Relaxed structures from a DFT study of the reaction O-H* + ZrCl4 → O-ZrCl3* + HCl (first ligand exchange) on hydroxylated α-Al2O3(0001), with 5.1 terminal OH and 5.1 bridging OH per nm²

They can include metastable forms, forms that only their symmetry keeps from distorting, and reference structures, such as a clean host or a free molecule. Many lattices were held, and may come from another functional. Learned potentials proposed many of the starting structures, and made any amorphous part.

A slab (56 Al, 4 Cl, 28 H, 98 O and 1 Zr atoms), relaxed in r2SCAN+rVV10 with the first 56 atoms held:
187
Lattice="12.5758 0 0 -6.2879 10.891 0 0 0 27.5" pbc="T T F"
H 12.078 0.426 6
H 7.579 1.984 6.002
H 3.086 3.545 6.004
H -1.402 5.098 6.001
H 6.686 6.653 6.001
H 2.189 8.203 6
H -2.3 9.76 6
O 7.993 1.371 6.608
O 3.509 2.935 6.607
O -0.982 4.489 6.608
O 7.103 6.043 6.608
O 2.608 7.594 6.608
O -1.886 9.149 6.608
O 6.199 10.703 6.608
H 1.772 1.181 8.071
H 9.855 2.739 8.071
H 5.36 4.297 8.069
H 0.868 5.855 8.068
H -3.622 7.409 8.069
H 4.464 8.963 8.069
H -0.028 10.52 8.068
Al 7.934 1.521 8.303
Al 3.443 3.078 8.303
Al -1.048 4.633 8.303
Al 7.036 6.189 8.303
Al 2.545 7.744 8.303
Al -1.947 9.3 8.302
Al 6.138 10.855 8.303
O 1.209 1.086 8.858
O 9.293 2.642 8.858
O 4.803 4.198 8.859
O 0.311 5.755 8.858
O -4.18 7.31 8.858
O 3.904 8.866 8.857
O -0.588 10.422 8.857
O 10.981 0.625 9.012
O 3.784 1.529 9.037
O 6.489 2.181 9.012
O -0.707 3.085 9.038
O 1.997 3.737 9.011
O 7.378 4.64 9.038
O -2.493 5.293 9.012
O 2.887 6.196 9.038
O 5.591 6.848 9.012
O -1.605 7.752 9.038
O 1.1 8.405 9.012
O 6.479 9.307 9.038
O -3.392 9.96 9.012
O 1.988 10.864 9.038
Al 5.336 1.127 9.858
Al 0.844 2.683 9.858
Al 8.929 4.239 9.858
Al 4.438 5.794 9.858
Al -0.054 7.351 9.858
Al -4.545 8.906 9.858
Al 3.539 10.462 9.858
Al 2.731 0.52 10.201
Al 10.815 2.077 10.205
Al 6.327 3.629 10.204
Al 1.831 5.188 10.196
Al -2.656 6.745 10.201
Al 5.421 8.302 10.198
Al 0.935 9.857 10.202
O 4.304 0.081 11.098
O 6.744 0.555 11.129
O 9.61 0.973 11.141
O -0.19 1.638 11.107
O 2.248 2.094 11.121
O 5.117 2.517 11.139
O 7.902 3.194 11.112
O 10.339 3.665 11.142
O 0.621 4.069 11.139
O 3.407 4.744 11.088
O 5.852 5.215 11.128
O 8.71 5.632 11.148
O -1.09 6.301 11.102
O 1.351 6.764 11.111
O 4.218 7.181 11.126
O 6.996 7.865 11.098
O -3.139 8.332 11.126
O -0.278 8.746 11.123
O 2.509 9.42 11.091
O 4.951 9.89 11.121
O -4.77 10.298 11.146
Al 3.571 3.112 11.937
Al 7.168 6.235 11.944
Al 2.674 7.78 11.948
Al -1.801 9.343 11.944
Al 12.55 0.006 11.959
Al 8.072 1.553 11.971
Al -0.906 4.672 11.968
Al 4.498 5.703 12.446
Al -4.481 8.821 12.447
Al 5.417 1.026 12.468
Al 0.901 2.583 12.46
Al 9.002 4.144 12.467
Al 0.02 7.251 12.45
Al 3.597 10.363 12.458
O 1.32 8.252 13.243
O 8.361 0.115 13.263
O 11.209 0.483 13.296
O 1.078 0.947 13.331
O 3.867 1.625 13.272
O 6.733 2.067 13.304
O -0.632 3.188 13.298
O 2.231 3.583 13.259
O 4.678 4.067 13.294
O 7.464 4.744 13.299
O -2.256 5.167 13.32
O 0.19 5.611 13.307
O 2.971 6.3 13.256
O 5.831 6.706 13.284
O 8.265 7.188 13.308
O -1.523 7.861 13.253
O 3.813 8.711 13.251
O 6.563 9.408 13.297
O -3.164 9.83 13.29
O -0.693 10.293 13.324
O 9.179 2.535 13.367
Al 2.651 0.52 14.218
Al 6.225 3.644 14.196
Al 1.775 5.178 14.203
Al -2.724 6.766 14.18
Al 5.329 8.299 14.206
Al 10.748 2.068 14.251
Al 0.925 9.831 14.296
Al 3.635 3.015 14.522
Al 7.214 6.146 14.533
Al 2.738 7.726 14.537
Al -1.733 9.267 14.519
Al 8.147 1.479 14.579
Al -0.817 4.607 14.58
Al 6.307 10.795 14.563
O 2.325 9.261 15.338
O 6.981 0.456 15.425
O 9.688 1.048 15.445
O 2.49 1.972 15.41
O 5.195 2.642 15.379
O 0.721 4.155 15.389
O 3.244 4.608 15.415
O 6.071 5.101 15.433
O 8.782 5.802 15.391
O 1.609 6.615 15.377
O 4.308 7.282 15.384
O -2.885 8.198 15.364
O -0.252 8.883 15.411
O 5.155 9.754 15.438
O -4.706 10.402 15.437
O -0.339 1.508 15.524
O -1.988 3.559 15.459
O 6.86 7.74 15.538
O -2.135 10.865 15.52
O -1.083 6.226 15.599
O 7.808 3.098 15.659
Al -4.34 8.817 16.022
Al 3.562 10.262 16.026
Al 5.519 1.08 16.098
Al 1.027 2.602 16.115
Al 9.142 4.26 16.082
Al 4.56 5.704 16.091
Al 0.308 7.437 16.148
H 11.685 1.381 16.313
H 2.791 4.531 16.279
H 6.288 7.612 16.315
H -2.673 10.787 16.324
H 7.13 3.056 16.354
H -1.654 6.137 16.378
O 3.877 5.404 17.644
H 2.046 8.717 17.596
O 1.28 8.045 17.657
O 3.205 9.904 17.709
O 5.332 1.13 17.797
O 0.731 2.404 17.786
O 9.249 4.745 17.793
O -4.176 8.542 17.763
H 5.833 0.578 18.396
H 9.626 4.138 18.444
Cl -1.336 7.208 18.383
H -4.464 9.192 18.415
H 3.82 9.932 18.442
H 1.233 2.779 18.507
H 4.286 5.501 18.5
H 0.832 8.177 18.5
Cl 6.56 6.265 18.596
Zr -3.695 6.67 19.023
Cl 9.396 5.086 20.728
Cl -3.909 8.332 20.716

A slab (56 Al, 4 Cl, 28 H, 98 O and 1 Zr atoms), relaxed in r2SCAN+rVV10 with the first 56 atoms held:
187
Lattice="12.5758 0 0 -6.2879 10.891 0 0 0 27.5" pbc="T T F"
H 12.078 0.426 6
H 7.579 1.984 6.002
H 3.086 3.545 6.004
H -1.402 5.098 6.001
H 6.686 6.653 6.001
H 2.189 8.203 6
H -2.3 9.76 6
O 7.993 1.371 6.608
O 3.509 2.935 6.607
O -0.982 4.489 6.608
O 7.103 6.043 6.608
O 2.608 7.594 6.608
O -1.886 9.149 6.608
O 6.199 10.703 6.608
H 1.772 1.181 8.071
H 9.855 2.739 8.071
H 5.36 4.297 8.069
H 0.868 5.855 8.068
H -3.622 7.409 8.069
H 4.464 8.963 8.069
H -0.028 10.52 8.068
Al 7.934 1.521 8.303
Al 3.443 3.078 8.303
Al -1.048 4.633 8.303
Al 7.036 6.189 8.303
Al 2.545 7.744 8.303
Al -1.947 9.3 8.302
Al 6.138 10.855 8.303
O 1.209 1.086 8.858
O 9.293 2.642 8.858
O 4.803 4.198 8.859
O 0.311 5.755 8.858
O -4.18 7.31 8.858
O 3.904 8.866 8.857
O -0.588 10.422 8.857
O 10.981 0.625 9.012
O 3.784 1.529 9.037
O 6.489 2.181 9.012
O -0.707 3.085 9.038
O 1.997 3.737 9.011
O 7.378 4.64 9.038
O -2.493 5.293 9.012
O 2.887 6.196 9.038
O 5.591 6.848 9.012
O -1.605 7.752 9.038
O 1.1 8.405 9.012
O 6.479 9.307 9.038
O -3.392 9.96 9.012
O 1.988 10.864 9.038
Al 5.336 1.127 9.858
Al 0.844 2.683 9.858
Al 8.929 4.239 9.858
Al 4.438 5.794 9.858
Al -0.054 7.351 9.858
Al -4.545 8.906 9.858
Al 3.539 10.462 9.858
Al 2.73 0.522 10.196
Al 10.815 2.079 10.201
Al 6.321 3.636 10.201
Al 1.833 5.188 10.202
Al -2.656 6.739 10.2
Al 5.425 8.3 10.203
Al 0.937 9.854 10.202
O 4.307 0.076 11.089
O 6.749 0.549 11.129
O -0.192 1.635 11.096
O 2.251 2.097 11.113
O 5.117 2.514 11.126
O 7.892 3.196 11.103
O 10.332 3.658 11.123
O 0.619 4.074 11.13
O 3.407 4.754 11.091
O 5.849 5.23 11.127
O 8.707 5.633 11.143
O -1.082 6.299 11.098
O 1.355 6.773 11.127
O 4.221 7.196 11.144
O 6.996 7.862 11.107
O -3.141 8.319 11.119
O -0.27 8.742 11.132
O 2.508 9.42 11.107
O 4.947 9.888 11.135
O -4.767 10.295 11.139
O 9.604 0.963 11.15
Al 3.576 3.116 11.946
Al -1.811 9.33 11.924
Al 12.561 0.009 11.954
Al 8.064 1.568 11.962
Al -0.911 4.668 11.956
Al 7.17 6.228 11.969
Al 2.677 7.78 11.964
Al 5.407 1.032 12.445
Al 0.912 2.596 12.452
Al 8.991 4.145 12.455
Al 4.497 5.701 12.464
Al 0.033 7.229 12.467
Al -4.485 8.807 12.452
Al 3.6 10.381 12.461
O 2.227 3.58 13.248
O 8.348 0.08 13.302
O 11.218 0.497 13.308
O 1.085 0.955 13.301
O 3.882 1.633 13.26
O 6.723 2.038 13.294
O 9.161 2.514 13.32
O -0.636 3.182 13.262
O 4.715 4.048 13.251
O 7.456 4.759 13.282
O -2.258 5.147 13.274
O 0.209 5.609 13.337
O 2.97 6.333 13.271
O 5.826 6.732 13.317
O 8.262 7.186 13.335
O -1.517 7.836 13.255
O 1.335 8.273 13.293
O 3.771 8.76 13.334
O 6.557 9.414 13.287
O -3.15 9.811 13.257
O -0.699 10.288 13.307
Al 2.67 0.53 14.16
Al 10.739 2.091 14.22
Al 6.245 3.647 14.2
Al -2.73 6.707 14.2
Al 5.325 8.324 14.192
Al 0.862 9.849 14.221
Al 1.814 5.15 14.321
Al 3.635 3.085 14.535
Al -0.831 4.564 14.544
Al -1.731 9.217 14.492
Al 8.119 1.476 14.566
Al 7.219 6.15 14.59
Al 2.744 7.689 14.566
Al -6.229 10.846 14.557
O 3.236 4.616 15.348
O 9.687 1.079 15.392
O 2.542 1.938 15.383
O 5.2 2.64 15.393
O -2.014 3.535 15.405
O 0.663 4.148 15.412
O 6.054 5.101 15.429
O 8.781 5.732 15.39
O 4.321 7.303 15.426
O -2.876 8.166 15.372
O -0.198 8.856 15.385
O 5.213 9.767 15.43
O -4.674 10.4 15.352
O -2.137 10.796 15.444
O 6.947 0.445 15.472
O 7.753 3.086 15.516
O -1.23 6.16 15.501
O 1.583 6.68 15.452
O 2.377 9.318 15.538
O -0.244 1.579 15.58
O 6.946 7.741 15.72
Al 5.416 1.051 16.036
Al 4.475 5.625 16.031
Al 9.114 4.179 16.109
Al 0.096 7.285 16.104
Al -4.275 8.889 16.06
Al 3.746 10.418 16.113
Al 1.232 2.706 16.206
H -2.725 10.691 16.209
H -0.835 1.448 16.338
H 7.163 3.037 16.285
H -1.735 6.062 16.328
H 6.174 7.726 16.31
H 1.831 9.222 16.335
H 2.653 4.351 17.578
O 4.755 0.971 17.708
O 1.971 3.624 17.688
O 4.102 5.354 17.708
O -0.342 7.169 17.75
O -3.536 9.307 17.687
O 8.922 4.219 17.804
H -2.846 8.634 17.844
O 3.585 10.496 17.807
Cl 1.072 0.952 18.103
H 4.932 1.765 18.235
H 9.343 3.612 18.412
H 2.22 3.14 18.494
H 4.591 5.576 18.498
H -0.208 7.8 18.457
H 4.094 10.007 18.452
Zr -3.09 10.877 19.2
Cl -1.201 9.569 19.836
Cl 3.582 2.159 20.198
Cl -4.449 10.008 20.897

A slab (56 Al, 4 Cl, 28 H, 98 O and 1 Zr atoms), relaxed in r2SCAN+rVV10 with the first 56 atoms held:
187
Lattice="12.5758 0 0 -6.2879 10.891 0 0 0 27.5" pbc="T T F"
H 12.078 0.426 6.001
H 7.579 1.984 6.002
H 3.086 3.545 6.004
H -1.402 5.098 6.001
H 6.686 6.653 6.001
H 2.189 8.203 6
H -2.3 9.76 6
O 7.993 1.37 6.608
O 3.509 2.935 6.608
O -0.982 4.489 6.608
O 7.103 6.042 6.608
O 2.608 7.594 6.608
O -1.886 9.149 6.608
O 6.199 10.703 6.608
H 1.772 1.181 8.071
H 9.855 2.739 8.071
H 5.36 4.297 8.069
H 0.868 5.855 8.068
H -3.622 7.409 8.068
H 4.464 8.963 8.068
H -0.028 10.52 8.068
Al 7.934 1.521 8.303
Al 3.443 3.078 8.302
Al -1.048 4.634 8.303
Al 7.036 6.189 8.303
Al 2.545 7.744 8.302
Al -1.947 9.3 8.302
Al 6.138 10.856 8.303
O 1.209 1.086 8.858
O 9.294 2.642 8.858
O 4.803 4.198 8.859
O 0.311 5.755 8.858
O -4.18 7.31 8.858
O 3.904 8.866 8.857
O -0.588 10.422 8.856
O 10.981 0.625 9.012
O 3.784 1.529 9.038
O 6.489 2.181 9.012
O -0.707 3.085 9.038
O 1.997 3.737 9.012
O 7.378 4.64 9.038
O -2.493 5.293 9.012
O 2.887 6.196 9.038
O 5.591 6.848 9.012
O -1.605 7.752 9.038
O 1.1 8.405 9.012
O 6.479 9.307 9.038
O -3.392 9.96 9.012
O 1.988 10.864 9.038
Al 5.336 1.127 9.858
Al 0.844 2.683 9.858
Al 8.929 4.239 9.858
Al 4.438 5.794 9.858
Al -0.054 7.351 9.858
Al -4.545 8.906 9.858
Al 3.54 10.462 9.858
Al 2.732 0.52 10.202
Al 10.816 2.075 10.2
Al 6.324 3.632 10.202
Al 1.834 5.188 10.2
Al -2.659 6.745 10.2
Al 5.426 8.299 10.2
Al 0.934 9.857 10.202
O 4.305 0.081 11.098
O 6.744 0.551 11.129
O 9.605 0.965 11.14
O -0.185 1.635 11.092
O 2.255 2.104 11.126
O 5.117 2.519 11.143
O 7.896 3.193 11.1
O 10.336 3.66 11.124
O 0.627 4.076 11.134
O 3.408 4.747 11.097
O 5.848 5.214 11.129
O 8.708 5.629 11.142
O -1.086 6.304 11.096
O 1.354 6.774 11.125
O 4.218 7.187 11.137
O 7.001 7.857 11.096
O -3.137 8.324 11.126
O -0.276 8.743 11.139
O 2.506 9.417 11.097
O 4.945 9.883 11.121
O -4.764 10.297 11.135
Al 12.561 0.001 11.947
Al -0.912 4.671 11.943
Al 8.067 1.562 11.957
Al 3.578 3.116 11.959
Al 7.169 6.228 11.955
Al 2.679 7.785 11.952
Al -1.815 9.341 11.955
Al 5.403 1.031 12.463
Al 0.919 2.582 12.454
Al 8.995 4.145 12.454
Al 4.505 5.699 12.457
Al 0.015 7.259 12.456
Al -4.475 8.808 12.458
Al 3.602 10.367 12.454
O 8.352 0.076 13.276
O 11.22 0.486 13.271
O 1.089 0.953 13.312
O 3.866 1.629 13.282
O 6.728 2.049 13.295
O 9.169 2.515 13.318
O -0.622 3.184 13.256
O 2.239 3.599 13.284
O 4.677 4.068 13.322
O 7.462 4.739 13.287
O -2.259 5.155 13.289
O 0.19 5.624 13.306
O 2.965 6.299 13.267
O 5.831 6.71 13.281
O 8.273 7.172 13.324
O -1.525 7.85 13.274
O 1.337 8.271 13.286
O 3.776 8.737 13.308
O 6.557 9.404 13.261
O -3.153 9.817 13.278
O -0.709 10.289 13.316
Al 2.661 0.509 14.232
Al 10.75 2.059 14.196
Al 6.242 3.631 14.222
Al 1.767 5.186 14.21
Al -2.729 6.741 14.225
Al 5.35 8.296 14.21
Al 0.857 9.855 14.225
Al -0.831 4.581 14.524
Al 2.743 7.699 14.546
Al -1.747 9.242 14.549
Al 6.342 10.795 14.536
Al 8.131 1.469 14.555
Al 3.645 3.02 14.561
Al 7.23 6.139 14.553
O 6.977 0.428 15.42
O 9.687 1.067 15.368
O 2.484 1.978 15.418
O 5.203 2.616 15.394
O -1.97 3.515 15.377
O 0.708 4.177 15.366
O 6.077 5.087 15.407
O 8.778 5.727 15.417
O 1.595 6.641 15.399
O 4.293 7.29 15.362
O -2.904 8.192 15.408
O -0.193 8.837 15.382
O 5.181 9.75 15.386
O -4.695 10.392 15.367
O -0.321 1.496 15.523
O 3.278 4.623 15.547
O -1.223 6.174 15.523
O 6.864 7.732 15.539
O -2.135 10.834 15.506
O 7.785 3.07 15.582
O 2.378 9.298 15.557
Al 9.158 4.159 16.046
Al 5.505 1.047 16.121
Al 1.022 2.623 16.104
Al 4.628 5.752 16.115
Al 0.143 7.282 16.111
Al -4.353 8.854 16.118
Al 3.746 10.412 16.111
H 11.723 1.379 16.331
H 2.714 4.54 16.336
H -1.74 6.089 16.343
H 6.322 7.645 16.344
H 1.809 9.214 16.343
H 7.211 3.019 16.379
H -2.598 10.725 16.36
O 5.106 0.79 17.751
O 0.763 2.767 17.782
O 9.545 4.116 17.785
O 4.491 5.926 17.8
O -0.038 7.281 17.798
O -4.535 8.961 17.799
O 3.715 10.594 17.8
H -2.15 3.725 17.906
H 4.901 5.332 18.43
H 0.461 6.756 18.421
H 4.138 10.006 18.425
H 5.456 1.202 18.537
H 1.07 2.163 18.459
Cl 6.708 3.56 18.474
H -4.108 8.408 18.455
Zr 8.646 4.239 19.818
Cl -3.465 6.535 19.92
Cl 10.512 2.936 20.397
Cl 7.414 3.957 21.795

A slab (56 Al, 28 H and 98 O atoms), relaxed in r2SCAN+rVV10 with the first 56 atoms held:
182
Lattice="12.5758 0 0 -6.2879 10.891 0 0 0 27.5" pbc="T T F"
H 12.078 0.426 6.001
H 7.579 1.984 6.002
H 3.086 3.545 6.004
H -1.402 5.098 6.001
H 6.686 6.653 6.001
H 2.189 8.203 6
H -2.3 9.76 6
O 7.993 1.37 6.608
O 3.509 2.935 6.608
O -0.982 4.489 6.608
O 7.103 6.042 6.608
O 2.608 7.594 6.608
O -1.886 9.149 6.608
O 6.199 10.703 6.608
H 1.772 1.181 8.071
H 9.855 2.739 8.071
H 5.36 4.297 8.069
H 0.868 5.855 8.068
H -3.622 7.409 8.068
H 4.464 8.963 8.068
H -0.028 10.52 8.068
Al 7.934 1.521 8.303
Al 3.443 3.078 8.302
Al -1.048 4.634 8.303
Al 7.036 6.189 8.303
Al 2.545 7.744 8.302
Al -1.947 9.3 8.302
Al 6.138 10.856 8.303
O 1.209 1.086 8.858
O 9.294 2.642 8.858
O 4.803 4.198 8.859
O 0.311 5.755 8.858
O -4.18 7.31 8.858
O 3.904 8.866 8.857
O -0.588 10.422 8.856
O 10.981 0.625 9.012
O 3.784 1.529 9.038
O 6.489 2.181 9.012
O -0.707 3.085 9.038
O 1.997 3.737 9.012
O 7.378 4.64 9.038
O -2.493 5.293 9.012
O 2.887 6.196 9.038
O 5.591 6.848 9.012
O -1.605 7.752 9.038
O 1.1 8.405 9.012
O 6.479 9.307 9.038
O -3.392 9.96 9.012
O 1.988 10.864 9.038
Al 5.336 1.127 9.858
Al 0.844 2.683 9.858
Al 8.929 4.239 9.858
Al 4.438 5.794 9.858
Al -0.054 7.351 9.858
Al -4.545 8.906 9.858
Al 3.54 10.462 9.858
Al 2.731 0.521 10.202
Al 10.817 2.076 10.201
Al 6.324 3.632 10.2
Al 1.833 5.189 10.201
Al -2.659 6.744 10.199
Al 5.426 8.3 10.201
Al 0.935 9.856 10.2
O 4.305 0.081 11.096
O 6.743 0.548 11.125
O 9.608 0.964 11.14
O -0.186 1.636 11.098
O 2.253 2.105 11.128
O 5.115 2.52 11.139
O 7.898 3.191 11.095
O 10.337 3.66 11.124
O 0.625 4.075 11.139
O 3.405 4.748 11.098
O 5.844 5.215 11.124
O 8.709 5.631 11.138
O -1.086 6.305 11.095
O 1.355 6.774 11.126
O 4.217 7.187 11.139
O 7 7.859 11.096
O -3.137 8.327 11.126
O -0.274 8.743 11.139
O 2.508 9.416 11.096
O 4.948 9.884 11.127
O -4.765 10.299 11.139
Al -0.915 4.673 11.949
Al 7.169 6.227 11.95
Al 12.561 0.004 11.956
Al 8.068 1.56 11.951
Al 3.577 3.117 11.955
Al 2.679 7.786 11.955
Al -1.813 9.34 11.952
Al 5.403 1.032 12.456
Al 0.914 2.587 12.459
Al 8.997 4.142 12.454
Al 4.502 5.699 12.457
Al 0.015 7.255 12.456
Al -4.476 8.809 12.457
Al 3.609 10.369 12.458
O 8.355 0.074 13.269
O 11.223 0.49 13.287
O 1.087 0.955 13.32
O 3.866 1.63 13.273
O 6.727 2.043 13.282
O 9.17 2.512 13.314
O -0.627 3.181 13.273
O 2.237 3.602 13.288
O 4.676 4.068 13.316
O 7.458 4.738 13.267
O -2.256 5.152 13.281
O 0.186 5.624 13.31
O 2.963 6.297 13.275
O 5.829 6.71 13.279
O 8.273 7.177 13.314
O -1.523 7.852 13.273
O 1.337 8.27 13.287
O 3.777 8.736 13.314
O 6.562 9.408 13.27
O -3.152 9.821 13.283
O -0.712 10.291 13.314
Al 2.66 0.515 14.219
Al 10.741 2.071 14.219
Al 6.25 3.626 14.212
Al 1.755 5.189 14.219
Al -2.731 6.736 14.218
Al 5.352 8.293 14.213
Al 0.86 9.856 14.211
Al 8.136 1.465 14.544
Al 3.643 3.026 14.55
Al -0.849 4.576 14.538
Al 7.238 6.131 14.541
Al -1.745 9.245 14.546
Al 2.742 7.695 14.552
Al -6.228 10.801 14.553
O 6.981 0.416 15.401
O 9.686 1.062 15.371
O 2.493 1.969 15.403
O 5.195 2.618 15.379
O -1.997 3.526 15.406
O 0.7 4.177 15.366
O 6.085 5.078 15.393
O 8.785 5.727 15.378
O 1.584 6.646 15.408
O 4.291 7.284 15.369
O -2.895 8.193 15.405
O -0.191 8.847 15.383
O 5.19 9.746 15.393
O -4.679 10.387 15.381
O 7.767 3.059 15.539
O -1.221 6.169 15.527
O 6.86 7.723 15.533
O -2.115 10.841 15.541
O -0.302 1.5 15.577
O 3.282 4.62 15.569
O 2.387 9.297 15.558
Al 5.531 1.065 16.11
Al 1.053 2.637 16.116
Al 9.123 4.176 16.105
Al 4.647 5.743 16.11
Al 0.127 7.288 16.11
Al -4.355 8.831 16.108
Al 3.754 10.411 16.112
H 7.222 2.952 16.337
H -1.748 6.067 16.338
H 6.321 7.621 16.338
H 1.808 9.218 16.335
H -2.668 10.734 16.334
H 11.728 1.369 16.372
H 2.731 4.504 16.364
O 5.542 1.028 17.811
O 1.148 2.722 17.813
O 9.005 4.277 17.803
O 4.643 5.905 17.805
O -0.021 7.188 17.802
O -4.491 8.882 17.803
O 3.761 10.585 17.805
H 0.719 3.4 18.335
H 4.988 1.565 18.376
H 9.356 3.62 18.404
H 5.165 5.369 18.401
H -0.297 7.899 18.379
H -4.137 8.219 18.395
H 4.228 9.989 18.391

A slab (56 Al, 3 Cl, 27 H, 98 O and 1 Zr atoms), relaxed in r2SCAN+rVV10 with the first 56 atoms held:
185
Lattice="12.5758 0 0 -6.2879 10.891 0 0 0 27.5" pbc="T T F"
H 12.078 0.426 6
H 7.579 1.984 6.002
H 3.086 3.545 6.004
H -1.402 5.098 6.001
H 6.686 6.653 6.001
H 2.189 8.203 6
H -2.3 9.76 6
O 7.993 1.371 6.608
O 3.509 2.935 6.607
O -0.982 4.489 6.608
O 7.103 6.043 6.608
O 2.608 7.594 6.608
O -1.886 9.149 6.608
O 6.199 10.703 6.608
H 1.772 1.181 8.071
H 9.855 2.739 8.071
H 5.36 4.297 8.069
H 0.868 5.855 8.068
H -3.622 7.409 8.069
H 4.464 8.963 8.069
H -0.028 10.52 8.068
Al 7.934 1.521 8.303
Al 3.443 3.078 8.303
Al -1.048 4.633 8.303
Al 7.036 6.189 8.303
Al 2.545 7.744 8.303
Al -1.947 9.3 8.302
Al 6.138 10.855 8.303
O 1.209 1.086 8.858
O 9.293 2.642 8.858
O 4.803 4.198 8.859
O 0.311 5.755 8.858
O -4.18 7.31 8.858
O 3.904 8.866 8.857
O -0.588 10.422 8.857
O 10.981 0.625 9.012
O 3.784 1.529 9.037
O 6.489 2.181 9.012
O -0.707 3.085 9.038
O 1.997 3.737 9.011
O 7.378 4.64 9.038
O -2.493 5.293 9.012
O 2.887 6.196 9.038
O 5.591 6.848 9.012
O -1.605 7.752 9.038
O 1.1 8.405 9.012
O 6.479 9.307 9.038
O -3.392 9.96 9.012
O 1.988 10.864 9.038
Al 5.336 1.127 9.858
Al 0.844 2.683 9.858
Al 8.929 4.239 9.858
Al 4.438 5.794 9.858
Al -0.054 7.351 9.858
Al -4.545 8.906 9.858
Al 3.539 10.462 9.858
Al 2.732 0.525 10.207
Al 10.817 2.077 10.2
Al 6.318 3.633 10.202
Al 1.836 5.188 10.203
Al -2.66 6.743 10.196
Al 5.424 8.299 10.198
Al 0.935 9.854 10.199
O 4.297 0.08 11.117
O 6.739 0.545 11.125
O 9.611 0.964 11.138
O -0.18 1.633 11.099
O 2.259 2.101 11.14
O 5.107 2.505 11.149
O 7.893 3.188 11.095
O 10.332 3.662 11.113
O 0.632 4.073 11.132
O 3.402 4.746 11.1
O 5.843 5.22 11.12
O 8.703 5.635 11.133
O -1.088 6.307 11.089
O 1.35 6.778 11.113
O 4.221 7.193 11.13
O 6.996 7.867 11.102
O -3.139 8.326 11.127
O -0.276 8.747 11.136
O 2.512 9.418 11.091
O 4.958 9.886 11.131
O -4.767 10.298 11.149
Al 8.063 1.555 11.946
Al -0.905 4.675 11.93
Al 2.68 7.778 11.941
Al 12.563 0.009 11.955
Al 3.575 3.123 11.994
Al 7.163 6.226 11.953
Al -1.809 9.325 11.961
Al 8.991 4.144 12.443
Al -4.486 8.803 12.448
Al 3.612 10.375 12.448
Al 5.388 1.037 12.458
Al 0.919 2.595 12.469
Al 4.497 5.698 12.465
Al 0.022 7.242 12.458
O -0.646 3.191 13.23
O 2.957 6.319 13.238
O 8.364 0.082 13.263
O 11.235 0.498 13.282
O 3.854 1.638 13.346
O 6.722 2.035 13.29
O 9.169 2.515 13.307
O 2.227 3.557 13.327
O 4.686 4.044 13.271
O 7.453 4.741 13.254
O -2.266 5.163 13.253
O 0.199 5.623 13.299
O 5.83 6.725 13.286
O 8.257 7.183 13.32
O -1.517 7.865 13.276
O 1.331 8.281 13.274
O 3.784 8.759 13.303
O 6.587 9.418 13.328
O -3.17 9.808 13.289
O -0.707 10.296 13.332
O 1.117 0.967 13.357
Al 2.701 0.485 14.215
Al 10.751 2.098 14.202
Al 6.228 3.632 14.183
Al -2.741 6.728 14.188
Al 5.331 8.31 14.225
Al 0.88 9.839 14.203
Al 1.829 5.164 14.318
Al 8.156 1.479 14.537
Al -0.865 4.598 14.482
Al 7.207 6.116 14.55
Al 2.747 7.69 14.519
Al -1.761 9.27 14.572
Al -6.243 10.863 14.558
Al 3.613 3.098 14.653
O 0.632 4.195 15.328
O 4.285 7.301 15.341
O 7.033 0.4 15.402
O 9.705 1.073 15.377
O 5.207 2.593 15.398
O -2.018 3.557 15.376
O 6.045 5.057 15.367
O 8.767 5.728 15.363
O 1.579 6.682 15.384
O -2.91 8.166 15.375
O -0.213 8.858 15.437
O 5.206 9.786 15.425
O -0.32 1.615 15.501
O 7.766 3.064 15.536
O 3.248 4.646 15.453
O -1.256 6.185 15.478
O 2.378 9.298 15.501
O -4.691 10.457 15.467
O -2.223 10.847 15.514
O 2.471 1.985 15.697
O 6.858 7.686 15.655
Al 5.497 0.957 15.898
Al -4.364 8.812 16.002
Al 9.111 4.187 16.1
Al 4.527 5.691 16.059
Al 0.114 7.259 16.068
Al 3.728 10.404 16.106
H 11.673 1.435 16.257
Al 0.979 2.815 16.297
H 7.128 3.013 16.267
H -1.768 6.04 16.292
H 1.849 9.191 16.308
H 6.269 7.473 16.413
Zr 2.965 0.522 17.435
O 5.122 0.653 17.598
O -4.046 9.358 17.632
H 0.754 4.938 17.699
O 4.863 6.171 17.686
O 0.088 6.784 17.725
O 0.86 3.966 17.824
O 9.062 4.328 17.8
O 3.507 10.442 17.796
Cl 0.621 1.195 18.111
H 5.157 5.541 18.346
H 5.406 1.098 18.402
H 9.476 3.711 18.403
H 3.939 9.835 18.398
Cl 3.47 2.828 18.496
H 1.594 3.795 18.456
H -0.171 7.259 18.513
H -3.825 8.977 18.49
Cl -2.962 10.719 19.8
